* MnZn in P4/mmm: DFT (PBEsol) total magnetic moment per atom 1.39 μB per atom
* rhombohedral MoCdF₆ in R3̄, on the lattice of ZnMoF6: r2SCAN meta-GGA total magnetic moment per atom 0.25 μB per atom
* triclinic CuS₂O₇ in P1̄, at 3 GPa: GAM total magnetic moment per atom 0.10 μB per atom
* Ba2CuOsO6 in I4/m, -4.5% biaxial strain in the (001) plane, other dimensions held: DFT (PBEsol) total magnetic moment per atom 0.11 μB per atom
* tetragonal MnCs₂Cl₅Br in I4mm, spins 120° spiral: PBEsol+U total magnetic moment per atom 0.00 μB per atom
* Fe4Pt3Ni in I4/mmm: DFT (PBEsol) total magnetic moment per atom 1.61 μB per atom
* tetragonal Ru₂V₂Ti₂TaZr in P4̄m2: r2SCAN+D3(BJ) total magnetic moment per atom 0.00 μB per atom
* ZrCr2AlC2 in P63/mmc: r2SCAN+rVV10 total magnetic moment per atom 0.64 μB per atom
* hexagonal Ni₂Pt₂CoFe in P6̄m2, at 2 GPa: MS-PBEl total magnetic moment per atom 1.18 μB per atom
* tetragonal SnGaMn in I4/mmm, spins alternating (100) planes: r2SCAN meta-GGA total magnetic moment per atom 0.00 μB per atom
* SrFe2Se4 in I4/m, +0.8% biaxial strain in the (001) plane: r2SCAN meta-GGA total magnetic moment per atom 0.86 μB per atom
* tetragonal MnBeS₂ in I4̄2d: RS-DDH total magnetic moment per atom 0.00 μB per atom
* tetragonal BiFeO₄ in I4₁md: SCAN+rVV10 (remark: doubtful: a missing or small moment may come from starting with too little spin, or none) total magnetic moment per atom 0.52 μB per atom
* LiMgCoPb in F-43m, on the lattice of LiMgPtPb: r2SCAN meta-GGA total magnetic moment per atom 0.44 μB per atom
* ReO3-type FeF₃ in Pm3̄m, spins parallel: HSE06 hybrid DFT total magnetic moment per atom 1.25 μB per atom
* tetragonal VBaP₂ in P4/nmm: SOGGA total magnetic moment per atom 0.09 μB per atom
* MnAu2Ag6 in P-1, +1% uniaxial strain along [100]: DFT (PBEsol) total magnetic moment per atom 0.47 μB per atom
* Fe3IrN in Pm-3m: vdW-DF-C09 total magnetic moment per atom 1.41 μB per atom
* tetragonal FeMn₂Si in P4/mmm: DFT-LDA total magnetic moment per atom 1.33 μB per atom
* trigonal CrSeS in P3m1, on the lattice of VSeS: r2SCAN+rVV10 total magnetic moment per atom 0.78 μB per atom
* C30H16N9 in P-1, at 2 GPa: HSE06+D3(BJ) (remark: doubtful: the run may have ended in a false, metastable or unconverged electronic or spin state) total magnetic moment per atom 0.01 μB per atom
* rhombohedral CoGeO₃ in R32: r2SCAN+rVV10 total magnetic moment per atom 0.60 μB per atom
* Rh3Pt2Ni in C2/m: r2SCAN meta-GGA total magnetic moment per atom 0.55 μB per atom
* tetragonal Ga₄Ru₅Mn in P4/mmm, on the lattice of MnCo5Ga4: DFT (PBEsol) total magnetic moment per atom 0.20 μB per atom